We ran r2SCAN meta-GGA on La2Ir5B2 (space group R-3m) and found that its (ρλ)_max (worst transport axis) is 32.6 ×10⁻¹⁶ Ω m². When ZrCrF6 (space group I4/mmm) is calculated with HSE06 hybrid DFT, the calculated band gap is 3.81 eV. We ran r2SCAN meta-GGA on MoBa3O6 (space group R-3) and found that its B_0 is 86 GPa. We ran r²SCAN+rVV10 on CsRbZn2Sb2 (space group P-3m1) and found that its mean atoms-in-molecules (AIM) charge on Cs is 0.72 e, its mean atoms-in-molecules (AIM) charge on Rb is 0.75 e, its mean atoms-in-molecules (AIM) charge on Zn is 0.18 e and its mean atoms-in-molecules (AIM) charge on Sb is -0.91 e. We ran r2SCAN meta-GGA on La2Si2O7 (space group C2/m) and found that its enthalpy of formation is -3.43 eV atom⁻¹. We ran r²SCAN+rVV10 on C12H9CoO4 (space group C2/c) and found that its ρ_calc is 1.95 g/cm3. When ThLi5O5 (space group C2/m) is calculated with r2SCAN meta-GGA, the density of electronic states at ε_F is 0.25 per eV per atom. When ZnCaOSe (space group Pnma) is calculated with HSE06 hybrid DFT, the calculated band gap is 3.20 eV.